YFeIrSi$_{2}$ (No. 119), under biaxial strain of -1% in the (001) plane | DFT-HSE06 | density of states within about 0.2 eV of the Fermi level 0.286 states/eV per atom | energy relative to the unstrained cell 3.556 meV/atom | mean in-plane stress, positive in tension -3.723 GPa
Cu$_{2}$SnO$_{4}$ (No. 12) | DFT-PBEsol | density of states within about 0.2 eV of the Fermi level 0.404 states/eV per atom | spin polarisation near the Fermi level -97.42 % | largest spin moment on one atom 0.579 μB
Lu$_{6}$PdIn$_{2}$ (No. 189) | mTASK | density of states within about 0.2 eV of the Fermi level 0.804 states/eV per atom
Ti$_{4}$W$_{5}$ (No. 139), under uniaxial strain of +3.6% in the [100] direction | vdW-DF-cx | density of states within about 0.2 eV of the Fermi level 1.222 states/eV per atom
Ni$_{3}$Cu$_{5}$ (No. 99) | WC | density of states within about 0.2 eV of the Fermi level 0.917 states/eV per atom
Al2ZrTaN4 (P2/m) | DFT-PBEsol | density of states within about 0.2 eV of the Fermi level 0.251 states/eV per atom
HfCuF$_{6}$ (No. 148) | DFT-r2SCAN | density of states within about 0.2 eV of the Fermi level 0.595 states/eV per atom | spin polarisation near the Fermi level -100 % | largest spin moment on one atom 0.812 μB
Al$_{3}$S$_{4}$ (No. 12) | vdW-DF2 | density of states within about 0.2 eV of the Fermi level 0.185 states/eV per atom